First-principles data

Q: What does r²SCAN+rVV10 give for orthorhombic Ba3 O1 Sn1 (space group No. 74) (at 300 K)?
A: The frequency ω at which the normalized cumulative κ<sub>L</sub> reaches 50% is 54 cm-1 and the frequency ω at which the normalized cumulative κ<sub>L</sub> reaches 90% is 235 cm-1.

Task: estimate the r2SCAN result for hexagonal Ca3 Ga1 Na3 P4 (space group No. 186) (at 600 K).
Answer: frequency ω at which the normalized cumulative κ<sub>L</sub> reaches 50% 45 cm-1 and frequency ω at which the normalized cumulative κ<sub>L</sub> reaches 90% 159 cm-1

Q: What does r²SCAN+U give for triclinic Mn1 O5 P1 V1 (space group No. 2) (at 300 K)?
A: The frequency ω at which the normalized cumulative κ<sub>L</sub> reaches 50% is 70 cm-1 and the frequency ω at which the normalized cumulative κ<sub>L</sub> reaches 90% is 204 cm-1.

Task: estimate the r²SCAN+rVV10 result for monoclinic Ca1 La2 Te4 (space group No. 10) (at 600 K).
Answer: frequency ω at which the normalized cumulative κ<sub>L</sub> reaches 50% 35 cm-1 and frequency ω at which the normalized cumulative κ<sub>L</sub> reaches 90% 94 cm-1